First-principles data

Within SevenNet-l3i5 (machine-learned potential), ordered Sr0.5Ca0.5TaO3 (P4/mmm, No. 123) (remark: without LO-TO splitting) is found to have a highest-frequency Γ mode without LO–TO splitting of 720 cm^-1.
Within vdW-DF-C09, InSe (I4/mcm, No. 140) (remark: without LO-TO splitting) is found to have a highest-frequency Γ mode without LO–TO splitting of 227 cm^-1. Measurements on InSe (γ (3R), R3m) find a highest zone-centre phonon of 225 cm⁻¹ (single crystal, A1 nonpolar mode, Raman scattering).
cristobalite-type BAsO4 (I-4, No. 82) was studied in PET-OMAD-S+D3(BJ) (machine-learned potential) (remark: without LO-TO splitting), where its highest-frequency Γ mode without LO–TO splitting equals 921 cm^-1.
SnPtS4 (P2/m, No. 10) (+1% biaxial strain in the (100) plane, other dimensions held) was studied in PET-OMat-S+D3(BJ) (machine-learned potential) (remark: without LO-TO splitting), where its highest-frequency Γ mode without LO–TO splitting equals 330 cm^-1.
Within PBE, HfMoN2 (P-3m1, No. 164) (remark: without LO-TO splitting) is found to have a highest-frequency Γ mode without LO–TO splitting of 540 cm^-1.
AuNiIn8 (C222, No. 21) was studied in PBEsol (remark: without LO-TO splitting), where its highest-frequency Γ mode without LO–TO splitting equals 188 cm^-1.
In3GaAs4 (R3m) was studied in PET-OMat-S (machine-learned potential) (remark: without LO-TO splitting), where its highest-frequency Γ mode without LO–TO splitting equals 234 cm^-1.
Mg4TiN4 (P-43m, No. 215) was studied in PET-OMAD-S (machine-learned potential) (remark: without LO-TO splitting), where its highest-frequency Γ mode without LO–TO splitting equals 622 cm^-1.